Simulation summary

At the r2SCAN level, Ga on the Cd site (Ga_Cd) (site 1 of 2) in monoclinic CdS2Zn (Cm, #8) (1 in 8) shows a substitution energy of 1.36 eV.
At the r²SCAN+D3(BJ) level, Ga on the Si site (Ga_Si) (site 1 of 2) in trigonal CGe3Si2 (P3m1, #156) (1 in 18) (remark: doubtful) shows a substitution energy of 0.13 eV.